| crystal | space group | functional | remark | formation energy from the elements [eV atom⁻¹] | experiment |
|---|---|---|---|---|---|
| SnGeS4 | Cmmm, orthorhombic | LAK | - | -0.17 | - |
| Mg2CrO4 | I4/mmm, tetragonal | DFT (PBE) | - | -2.02 | - |
| Pb2ZrSnO6 | P4mm, tetragonal | DFT-LDA | - | -2.29 | - |
| Co3Ni3Sn4S4 | Cm, monoclinic | DFT (r2SCAN) | doubtful: it includes the strain energy of another functional's geometry | -0.32 | - |
| PdNi3Al4 | P4/mmm, tetragonal | DFT (PBEsol) | - | -0.72 | - |
| HfZr5N6 | P-6m2, hexagonal | DFT-LDA | doubtful: it includes the strain energy of another functional's geometry | -2.13 | - |
| BiVSe4 | P-6m2 | PBE+D3(BJ) | - | -0.23 | - |
| GaInAsN | R3m, rhombohedral | DFT (PBE) | - | 0.21 | - |
| CaF2 | Pmc2_1, orthorhombic | DFT (PBEsol) | - | -3.77 | CaF2 (fluorite, Fm-3m): formation enthalpy -1228 kJ/mol, or -4.2425 eV/atom (298.15 K) |
| MnCoNi2 | Pmmm | MACE-MPA-0 (machine-learned potential) | - | -0.02 | - |
| LaAlO3 | P3m1, trigonal | DFT (PBE) | - | -2.77 | La2Al2O6 (R-3c): formation enthalpy -3588 kJ/mol, or -3.7185 eV/atom (298 K) |
| B5Sb3As2 | Imm2, orthorhombic | LAK | doubtful: it includes the strain energy of another functional's geometry | 0.22 | - |